MVS gives MgAt$_2$ (P$\bar{3}$m1) a m$_h$* (harmonic average over directions) of 0.712 m0.
HSE12 gives Ni7Ag (Fm-3m) (remark: doubtful: the run may have ended in a false, metastable or unconverged electronic or spin state) a magnetic moment per atom of 0.66 μB per atom.
LDA predicts that Pt$_2$Ge$_3$ (P$\bar{3}$m1) has a calculated VBM–CBM gap of 0.00 eV.
HSE06 predicts that NbV$_5$ (P$\bar{3}$m1) (+2% uniaxial strain along [0001]) has a calculated VBM–CBM gap of 0.00 eV.
LDA predicts that YRu$_3$B$_2$ (P6/mmm) (remark: doubtful: it includes the strain energy of another functional's geometry) has a ΔH$_f$ of -0.47 eV atom⁻¹.
r2SCAN+D3(BJ) gives LaCdGa (P63/mmc) a ΔH$_f$ of -0.57 eV atom⁻¹.
TASK gives Lu$_2$CCl$_2$ (R$\bar{3}$m) an electron effective mass m* of 0.53 m0.
HSE06 gives Cs$_2$SeI$_6$ (Fm$\bar{3}$m) a calculated smallest valence-to-conduction band gap at the same k-point of 1.813 eV.
r2SCAN gives H-type La2Si2O7 (P-1) (-0.8% uniaxial strain along [010]) an energy relative to the unstrained structure of 0.410 meV atom⁻¹ and a σ (uniaxial, tension positive) of -1.249 GPa.
HSE06 predicts that W$_2$MnTe$_4$Se$_2$ (P3m1) (remark: not the ground state) has an electronic density of states near the Fermi level (within about 0.2 eV) of 0.089 states/eV per atom, a spin polarization P close to the Fermi level of 92.94 % and a maximum spin magnetic moment on a single atom of 3.984 μ_B.
r2SCAN+SOC gives HfAu$_2$ (I4/mmm) (at 9 GPa) an electronic density of states near the Fermi level (within about 0.2 eV) of 0.445 states/eV per atom and a ⟨v$_F$⟩ of 3.036 10⁵ m/s.
HLE17 predicts that 2H delafossite CuCrO$_2$ (spins parallel) has a magnetic moment per atom of 0.75 μB per atom.
HSE06 predicts that Ba2InBi5 (I4mm) has an average volume per atom of 34.1 Å3/atom.
LDA gives Pb$_2$ZrO$_2$Se$_2$ (I4/mmm) a B$_0$ of 99 GPa.
PBEsol gives Ir$_2$Ag$_3$Cu$_2$ (C2/m) (on the lattice of Co2Ag3Cu2) a calculated VBM–CBM gap of 0.00 eV.
GFN1-xTB (tight binding) gives GaAl$_4$As$_5$ (I$\bar{4}$m2) (-1% uniaxial strain along [110]) an energy relative to the unstrained structure of 0.356 meV atom⁻¹ and a σ (uniaxial, tension positive) of -0.495 GPa.
r2SCAN gives Ba$_4$NiAu (C2/m) a ΔH$_f$ of -0.23 eV atom⁻¹.
PBEsol predicts that Pb$_3$F$_4$Br$_2$ (P$\bar{3}$m1) has an electron effective mass m* of 0.66 m0.
r2SCAN+D3(BJ) predicts that PtV$_2$S$_6$ (C2/m) (at 6 GPa) has an electronic density of states near the Fermi level (within about 0.2 eV) of 0.168 states/eV per atom.
PBE0 predicts that Sc3YSe3S3 (R3) has a calculated smallest valence-to-conduction band gap at the same k-point of 3.340 eV.
PBEsol gives CoAl (P2$_1$3) an average volume per atom of 11.7 Å3/atom.
LDA predicts that Ru$_2$FeAl (Fm$\bar{3}$m) (+0.8% biaxial strain in the (110) plane) (remark: not the ground state) has a magnetic moment per atom of 0.71 μB per atom.
HSE06 predicts that Cs$_2$LiRhF$_6$ (Fm$\bar{3}$m) has a calculated VBM–CBM gap of 4.37 eV.
HSE06@PBE gives Al$_8$PAs$_3$Sb$_4$ (C2) a calculated VBM–CBM gap of 1.78 eV.
SevenNet-0 (machine-learned potential) predicts that IrCuAl$_2$ (Cmme) (at 1.5 GPa) has an average volume per atom of 13.5 Å3/atom.
r2SCAN-L predicts that CaAuP (P$\bar{6}$m2) has an electronic density of states near the Fermi level (within about 0.2 eV) of 0.216 states/eV per atom.
r2SCAN predicts that IrSi2 (C2/m) has an average volume per atom of 14.8 Å3/atom.
HSE12s+SOC predicts that Sc$_6$Se$_5$ (C2/m) has an average volume per atom of 20.9 Å3/atom.
r2SCAN gives Nb5W2 (I4/mmm) an average volume per atom of 17.3 Å3/atom.
PBEsol gives Nb$_2$TaVSi$_4$Sb$_4$ (I4mm) a ΔH$_f$ of -0.44 eV atom⁻¹.
LDA gives In4SnTe4 (Pa-3) an elastic stiffness c44 of 16.35 GPa and a ν$_{VRH}$ of 0.399.
LDA gives SnPtS$_2$Te$_2$ (P2/m) an average volume per atom of 23.6 Å3/atom.